DFT results

PBE predicts that a (10-10) slab of PbSi₅C₆ (P31m) (film thickness 4.8 Å) has an average nearest-neighbor distance of 1.838 Å, a slab thickness d between the centres of the outermost atoms of 3.746 Å and a minimum nearest-neighbour distance of 1.764 Å.
PBEsol gives a (100) slab of Ga₂BAsSb₂ (Imm2) (film thickness 5.9 Å) an average nearest-neighbor distance of 2.280 Å, a slab thickness d between the centres of the outermost atoms of 4.621 Å and a minimum nearest-neighbour distance of 2.043 Å.
PBEsol gives a (11-20) slab of Na₂Li₂TeSe (R3m) (film thickness 4.7 Å) an average nearest-neighbor distance of 2.676 Å, a slab thickness d between the centres of the outermost atoms of 3.087 Å and a minimum nearest-neighbour distance of 2.518 Å.
PBE+D3(BJ) gives a two-dimensional crystal of InS (indium sulfide) (R3m) (4 layers thick) an average nearest-neighbor distance of 2.536 Å, a z_max − z_min of the atomic positions of 29.25 Å and an average interlayer distance d of 8.026 Å.
PBE predicts that a (001) slab of CrB-type CaSi (Cmcm) (film thickness 7.8 Å) has an average nearest-neighbor distance of 2.746 Å, a slab thickness d between the centres of the outermost atoms of 6.245 Å and a minimum nearest-neighbour distance of 2.375 Å.
PBEsol predicts that a slab model of the (110) surface of MgZnO₂ (magnesium zinc oxide) (~8 Å slab cut parallel to {100} of the cubic parent structure, with Sn occupying the outermost Zn sites) has an average nearest-neighbor distance of 2.105 Å, a z_max − z_min of the atomic positions of 8.297 Å and a distance from a substituent to the closest unsubstituted atom of the slab of 2.291 Å.
PBE predicts that the (11-20) surface of Ge6SiC (P3m1) (3.9 Å film) has an average nearest-neighbor distance of 2.210 Å, a slab thickness d between the centres of the outermost atoms of 2.807 Å and a minimum nearest-neighbour distance of 1.900 Å.
r2SCAN gives the (11-20) surface of HfTaN2 (P-6m2) (6.0 Å film) an average nearest-neighbor distance of 2.087 Å, a slab thickness d between the centres of the outermost atoms of 4.484 Å and a minimum nearest-neighbour distance of 1.989 Å.